crystal  system  functional  remark  result
Ti substituted at the Mo position in non-crystalline Mo2C  mean over sites  r2SCAN  not checked against measurements; a learned potential made the glass  substitutional formation energy referenced to bulk Ti and bulk Mo -1.16 eV
Cu in place of one Al atom 2.9 Å below the Al-terminated NiAl(100) surface  -  RPBE on rescaled rev-vdW-DF2 geometries  the same calculation in rev-vdW-DF2 missed its lab check on pure metals; the clean slab may be magnetic  substitution energy of Cu for Al relative to bulk Cu and bulk Al 0.84 eV
niobium replacing one host atom in the outermost plane of the palladium (100) surface  -  rev-vdW-DF2  this method missed its lab check on pure metals  substitution energy of Nb for Pd relative to bulk Nb and bulk Pd -1.86 eV; E_segr from a like site at 3.9 Å depth to this site (negative if exothermic) 1.01 eV
single Sn-for-Zr substitution 4.3 Å under the terminating Si plane of ZrSi2(021)  axes c < a < b  BEEF-vdW on rescaled rev-vdW-DF2 geometries  the same calculation in rev-vdW-DF2 missed its lab check on pure metals  formation energy of substitutional Sn on the Zr site (relative to bulk solid α-Sn and Zr) 5.27 eV
H substituting for one Co atom 1.9 Å beneath the (0001) surface of ferromagnetic Co  H sits at the side of the vacancy, whose formation is included  r²SCAN+rVV10 on rescaled rev-vdW-DF2 geometries  the same calculation in rev-vdW-DF2 missed its lab check on pure metals  defect formation energy of substitutional H at Co site, referenced to gaseous ½ H2 and ferromagnetic elemental Co 1.87 eV; E_segr from a like site at 4.0 Å depth to this site (negative if exothermic) -0.09 eV
Hf at one Ti site 0.2 Å deep in the TiN(100) slab  -  RPBE on rescaled rev-vdW-DF2 geometries  the same calculation in rev-vdW-DF2 missed its lab check on pure metals  substitution energy of Hf for Ti relative to bulk Hf and bulk Ti -0.26 eV; E_segr from a like site at 4.2 Å depth to this site (negative if exothermic) -0.45 eV
Ga substituted at the W position in non-crystalline W36Si14N50  mean over sites  r2SCAN  not checked against measurements; a learned potential made the glass; the glass settled further at some sites  substitutional formation energy referenced to bulk Ga and bulk W 0.12 eV
Re substituted at the Ta position in non-crystalline TaC  mean over sites  RPBE on r²SCAN geometries  not checked against measurements; a learned potential made the glass  substitutional formation energy referenced to bulk Re and bulk Ta 1.50 eV
Si/Ti-terminated TiSi(210) with one outermost Si atom replaced by P  axes b < c < a  BEEF-vdW on rescaled rev-vdW-DF2 geometries  the same calculation in rev-vdW-DF2 missed its lab check on pure metals  P-on-Si defect formation energy E_f (chemical potentials: gas-phase PH3 − 3/2 H2 for P, elemental solid for Si) -1.37 eV; E_segr from a like site at 5.0 Å depth to this site (negative if exothermic) -0.75 eV
S substituting for one Si atom in the outermost layer of the Si/Ti-terminated C54-TiSi2(131) surface  axes a < b < c  r²SCAN+rVV10 on rescaled rev-vdW-DF2 geometries  the same calculation in rev-vdW-DF2 missed its lab check on pure metals  ΔE for host + H2S(g) → host with S replacing one Si + H2(g) + Si(s) -1.55 eV; E_segr from a like site at 4.6 Å depth to this site (negative if exothermic) -1.30 eV
single tin solute atom on a substitutional site 4.5 Å below the (0001) surface of titanium  -  BEEF-vdW on rescaled rev-vdW-DF2 geometries  the same calculation in rev-vdW-DF2 missed its lab check on pure metals; magnetic, but relaxed without spin  formation energy of substitutional Sn on the Ti site (relative to bulk solid α-Sn and Ti) -0.92 eV
Li substituted at the Ti position in non-crystalline Ti42Si8N50  mean over sites  RPBE on r²SCAN geometries  not checked against measurements; a learned potential made the glass  substitutional formation energy referenced to bulk Li and bulk Ti 0.80 eV
Zr in place of one Mo atom 4.0 Å below the stepped Mo(321) surface  -  RPBE on rescaled rev-vdW-DF2 geometries  the same calculation in rev-vdW-DF2 missed its lab check on pure metals  substitution energy of Zr for Mo relative to bulk Zr and bulk Mo -0.15 eV
CoSi2(110) slab with one Br atom substituted at the Si site 1.9 Å below its Co/Si-terminated surface  -  RPBE on rescaled rev-vdW-DF2 geometries  the same calculation in rev-vdW-DF2 missed its lab check on pure metals; metastable, as the impurity lies over 1 eV lower away from the site  E_f(Br_Si) vs. HBr(g) − 0.5 H2(g) and solid Si 3.95 eV; E_segr from a like site at 3.8 Å depth to this site (negative if exothermic) 0.20 eV
Pd_Ni substitutional defect 4.4 Å beneath the Ni-terminated (100) surface of δ-Ni2Si  axes b < a < c  BEEF-vdW on rescaled rev-vdW-DF2 geometries  the same calculation in rev-vdW-DF2 missed its lab check on pure metals; the clean slab may be magnetic  energy to replace one nickel atom with palladium, using solid palladium and ferromagnetic solid nickel as reservoirs 0.13 eV
Ru in place of one Al atom 4.2 Å below the Al/Ru-terminated RuAl(110) surface  -  r²SCAN+rVV10 on rescaled rev-vdW-DF2 geometries  the same calculation in rev-vdW-DF2 missed its lab check on pure metals; the slab may have a lower magnetic state; magnetic, but relaxed without spin  substitution energy of Ru for Al relative to bulk Ru and bulk Al 2.34 eV
Hf substituted at the Ta position in non-crystalline Ta40W35Si25  mean over sites  RPBE on r²SCAN geometries  not checked against measurements; a learned potential made the glass; only 2 sites gave a value  substitutional formation energy referenced to bulk Hf and bulk Ta -0.03 eV
NiSi(010) slab with one Mg atom substituted at the Si site 5.0 Å below its Ni/Si-terminated surface  axes b < a < c  r²SCAN+rVV10 on rescaled rev-vdW-DF2 geometries  the same calculation in rev-vdW-DF2 missed its lab check on pure metals  substitution energy of Mg for Si relative to bulk Mg and bulk Si 0.83 eV
Nb in place of one Ni atom 3.4 Å below the ferromagnetic Ni(100) surface  -  BEEF-vdW on rescaled rev-vdW-DF2 geometries  the same calculation in rev-vdW-DF2 missed its lab check on pure metals  energy to replace one nickel atom with niobium, using solid niobium and ferromagnetic solid nickel as reservoirs -0.68 eV; E_segr from a like site at 5.2 Å depth to this site (negative if exothermic) 0.01 eV
single Pd-for-Al substitution 2.2 Å under the mixed Al–Ir termination of IrAl(110)  -  BEEF-vdW on rescaled rev-vdW-DF2 geometries  the same calculation in rev-vdW-DF2 missed its lab check on pure metals  substitution energy of Pd for Al relative to bulk Pd and bulk Al 3.02 eV; E_segr from a like site at 4.4 Å depth to this site (negative if exothermic) -0.05 eV
Ag on Ru's site in amorphous Ru50Ti50  mean over sites  RPBE on r²SCAN geometries  not checked against measurements; a learned potential made the glass  substitutional formation energy referenced to bulk Ag and bulk Ru 1.11 eV